pristine Cu(111) against a methylated amorphous SiO2 model of SiOCH bearing 2.8 Si-CH3 and 1.4 OH groups per nm², initial uptake of TaCl5 after the inhibitor (dimethylamino)trimethylsilane (100 Pa; a full layer wherever it stays), gas-phase precursor at a pressure of 10 Pa by transition-state theory on r2SCAN+rVV10 (no better than guessing on published processes) (remark: this method missed its lab check on sticking probabilities; first steps on ideal surfaces, not a film's selectivity; one patch of a glass that a learned potential made; the slab may have a lower form; this approach missed its lab check on selectivity) -> orders of magnitude by which uptake on Cu(111) is faster than on SiOCH at 250 °C 16.5